DFT results

| Formula | System | Theory | Remark | Result |
|---|---|---|---|---|
| amorphous In2O3 | O atom (bonded to 4 In; 3.17 Å from the defect) at interstitial H (charge +1; as a hydroxyl; nearest metals In at 2.6 Å, In at 2.8 Å, In at 2.9 Å, In at 3.2 Å and In at 3.3 Å) | r²SCAN | not checked against measurements; a learned potential made the glass; without the cell's charged background, about 0.2 eV higher per unit of positive charge; with the core hole its sign may differ | initial-state O 1s binding-energy shift (relative to its element's mean in the defect-free film) -0.05 eV; initial-state O 1s binding-energy shift (relative to the same atom without the defect) 0.05 eV |
| B–N bond breaking in BN* to yield B* and N* on Si-terminated PtSi(011) (crystal axes b < a < c) | - | optB88-vdW//rev-vdW-DF2 | not checked against measurements; the surface itself rearranges | reaction energy (each species adsorbed separately) 2.31 eV |
| transition state for the insertion reaction SiF4 + SiH2 → SiH2FSiF3 in the gas phase | on the singlet potential energy surface | ωB97X-D3(BJ) | - | magnitude of the imaginary frequency 154 cm-1; total Hirshfeld charge on the first reactant's atoms -0.10 e |
| 16-formula-unit anatase TiO2 cell containing 2 Al_Ti and 1 oxygen vacancy (V_O) | space group P1, single quasi-random configuration, relaxed stress-free cell, referred to ideal anatase axes with a ≤ b | GGA-PBEsol | not checked against measurements; includes local shifts around the defects | mean polar displacement of Ti along a 0.009 Å; mean polar displacement of Ti along b 0.033 Å; mean polar displacement of Ti along c 0.026 Å; ionic polarization from formal charges 5.8 μC/cm² |
| amorphous In-Ga-Zn oxide (In:Ga:Zn = 1:3:2) | Zn atom (bonded to 4 O; 3.77 Å from the defect) at an O vacancy (charge 0; the missing O was bonded to 3 Ga; nearest metals Ga at 1.4 Å, Ga at 1.7 Å, Ga at 2.1 Å, Ga at 3.5 Å and Ga at 3.5 Å) | HSE06 on r²SCAN geometries | such values missed their lab check; a learned potential made the glass | quadrupole coupling C_Q of ⁶⁷Zn 27.9 MHz |
| interstitial oxygen in amorphous indium gallium zinc oxide (In:Ga:Zn = 1:1:2) | EF = E_CBM, μ_O = ½E(O2), peroxide site, bond lengths at q = 0: O(1)–Zn 2.01 Å, O(1)–In 2.17 Å, O(2)–Zn 1.97 Å, O(2)–In 2.29 Å | HISS | a learned potential made the glass; not checked against measurements, and a related check on crystals missed; one site in one model | formation energy (charge 0) 0.42 eV |
| complex of added chlorine and a trivalent silicon center (back-bonded to three C) near the interface in SiO2-covered polar-face 4H-SiC | d = 0.8 Å into 4H-SiC, interface 1: SiO2/Si-face 4H-SiC(0001) | HISS | one site in one model; the site was built around H, so may be tight; a lower structure may be missing; not checked against measurements | passivation reaction energy (negative if exothermic) exchanging atoms with Cl2 molecules (Fermi level at mid-gap of 4H-SiC) -1.56 eV; passivation reaction energy (negative if exothermic) from HCl, releasing 1/2 H2 (Fermi level at mid-gap of 4H-SiC) -0.54 eV |
| additional O atom in a-Ti35Al15N50 | averaged over supercells, no ZPE correction | r²SCAN | not checked against measurements; the glass itself settled at a saddle, which makes this unsure; a most stable site has a host atom moved to another place, and a lower one may have been missed; leaves out a cell with no converged saddle; for H in metallic glasses such barriers are mostly above the measured ones; a learned potential made the glass | activation energy of diffusion 3.36 eV |
| wurtzite AlN with 4.17% Ca and 4.17% Zr on the cation sublattice | σ = 0, Al44Ca2Zr2N48 SQS (one configuration), lowest path found for P reversal of 48 f.u., no constraint on the path | r²SCAN+rVV10 | - | volume per cation site (at the transition state) 21.99 Å³; c/a ratio (at the transition state) 1.603; calculated band gap (at the transition state) 3.65 eV |
| AlMe3 adsorbed on fluorinated wurtzite ZnO(0001), with 5.6 bridging F per nm² | molecular adsorption, coverage 0.92 nm⁻² | ωB97M-V//r²SCAN+rVV10 | not checked against measurements; the slab has an unscreened polarization field; counts from the monomer, though the vapour can be largely dimers; at best metastable, as a reacted form is lower in r2SCAN+rVV10; a bond of the surface opens | adsorption energy (negative if bound) -1.89 eV |
| a-In–Ga–Zn–O with cation ratio In:Ga:Zn = 3:2:1 | In atom (bonded to 6 O at 2.04 to 2.49 Å), undefected host, quenched structure no. 1 | r²SCAN with semicore states | such values missed their lab check, which had only other elements; a learned potential made the glass | quadrupole coupling C_Q of ¹¹⁵In -375 MHz |
| amorphous InGaZnO4 | O atom (bonded to 2 In and 1 Zn; 2.97 Å from the defect) at an O vacancy (charge 0; the missing O was bonded to 1 Ga and 3 Zn; nearest metals Zn at 1.7 Å, Zn at 1.8 Å, Ga at 1.8 Å, Zn at 2.6 Å and In at 3.4 Å) | LAK on r²SCAN geometries | such values missed their lab check; a learned potential made the glass | quadrupole coupling C_Q of ¹⁷O 5.29 MHz |